Simulation summary

Compound	Symmetry	Method	Shear modulus (Hill average) [GPa]	Young's modulus (Hill average) [GPa]	Elastic constant C11 [GPa]	Elastic constant C12 [GPa]	Elastic constant C13 [GPa]	Elastic constant C33 [GPa]
trigonal CaAl₂Ga₂	P3̄m1	PET-OMAD-S (machine-learned potential)	16.93	45.39	76.90	39.90	35.24	57.79